First-principles data

Crystal	Symmetry	Case	Functional	Remark	Result
SiH<sub>3</sub>I	Cmc2<sub>1</sub>, No. 36	external pressure of 4 GPa	LDA	doubtful: it relaxed to a cell whose proportions differ from the given one's by over 8%	computed smallest valence-to-conduction band gap at the same k-point 3.348 eV
BeLiSb	P6<sub>3</sub>mc, No. 186	-	PBEsol	-	heat of formation -0.28 eV per atom